Computed values

- O vacancy decorated with 2 H atoms near the amorphous Al2O3/amorphous SiO2 interface, 0.5 Å deep in a-SiO2, measured from interface 1: r²SCAN (remark: one site in one model; a metastable level in HSE06; the passivant doesn't stay bonded at the defect; a nearby site is lower; a lower state of another sort isn't counted; the same calculation in HSE06 missed its lab check) transition level above valence band of amorphous Al2O3 (+1/0) 0.16 eV